DFT results

B$_{4}$NpRe in No. 65 was studied in r2SCAN, where its density equals 12.37 g/cm³, its energy above competing phases equals -11 meV/atom, its cohesive energy equals 6.69 eV/atom and its states at Fermi level equals 0.34 per eV per atom.

Within rev-vdW-DF2, BSF in P-3m1 is found to have a volume of 13.9 Å³ per atom.

Within r2SCAN, RbSn in No. 134 is found to have a net moment of 0.00 μB per atom.

CsF$_{4}$Fe in No. 123 was studied in PBE, where its energy of formation equals -2.45 eV per atom.

AsNiP in No. 10 was studied in r2SCAN, where its mismatch between the filled Ni d states and copper's equals 0.23 eV.

Within r2SCAN, Al$_{14}$Ce$_{3}$Ge$_{6}$Ni$_{6}$ in No. 164 is found to have a density of 5.13 g/cm³, an energy above competing phases of 107 meV/atom, a cohesive energy of 4.40 eV/atom and a states at Fermi level of 0.85 per eV per atom.

VOF2 in P4mm was studied in r2SCAN+rVV10, where its theoretical least direct gap equals 1.36 eV.

Within r2SCAN, Co2Ni3Be in P4/mmm (remark: the magnetic order is undecided) is found to have a net moment of 0.00 μB per atom.

Within PBEsol, RuScSi in No. 189 is found to have a net moment of 0.00 μB per atom.

Within r2SCAN+rVV10, AgAuBr$_{2}$ in No. 111 is found to have a net moment of 0.00 μB per atom.

Within r2SCAN, Sr2GaOsO6 in P4/mmm is found to have a net moment of 0.00 μB per atom.

Within PBE, LiSb$_{3}$Zn$_{4}$ in No. 166 is found to have an energy of formation of -0.10 eV per atom.

Within DD-r2SCANH with spin-orbit coupling, CaGe2Cl4 in P-3m1 is found to have a theoretical band gap of 1.54 eV.

F$_{10}$Mn$_{3}$Ni$_{2}$ in No. 12 was studied in r2SCAN+U, where its energy of formation equals -2.67 eV per atom.

Rb2KCrO4 in P-1 was studied in r2SCAN+U, where its energy of formation equals -1.99 eV per atom.

BiBrFeO$_{3}$Tl in No. 129 was studied in r2SCAN+U+rVV10, where its density equals 7.92 g/cm³ and its energy above competing phases equals 110 meV/atom.

SrTl in No. 221 was studied in PBE, where its energy of formation equals -0.43 eV per atom.

Cu$_{3}$F$_{12}$K$_{3}$Mn in No. 15 was studied in r2SCAN, where its net moment equals 0.00 μB per atom.

Within r2SCAN+rVV10, Bi$_{3}$CaCl$_{3}$O$_{4}$ in No. 107 is found to have a density of 6.94 g/cm³, an energy above competing phases of 20 meV/atom and a cohesive energy of 4.13 eV/atom.

bismuth oxysulfide in No. 62 was studied in r2SCAN+rVV10, where its density equals 9.10 g/cm³, its energy above competing phases equals -45 meV/atom and its cohesive energy equals 3.89 eV/atom.

Within r2SCAN+rVV10, cuprous ferrite in No. 33 is found to have a density of 5.52 g/cm³, an energy above competing phases of 112 meV/atom and a cohesive energy of 4.86 eV/atom. Experimentally, CuFeO2 (delafossite, R-3m) has a density of 5.41 g/cm³ (natural mineral).

ordered Ba$_{0.8}$Ca$_{0.2}$O in No. 166 was studied in HSE06, where its theoretical least direct gap equals 3.46 eV.

Within HSE06, Ba$_{2}$O$_{9}$Ra$_{2}$Ta$_{2}$ in No. 164 is found to have a net moment of 0.00 μB per atom.

Within r2SCAN, Al$_{2}$Ni$_{3}$ in No. 166 is found to have a bulk modulus of 185 GPa.